First-principles data

Compound & Theory & Remark & ΔE_dim per dimer, negative when the dimer is bound [eV] \\
\hline
gaseous InH2F & rev-vdW-DF2//r²SCAN+rVV10 & only r2SCAN+rVV10 has a lab check's verdict & -1.83 \\
gaseous GaF(OCH3)2 & RPBE//r²SCAN+rVV10 & only r2SCAN+rVV10 has a lab check's verdict & -1.46 \\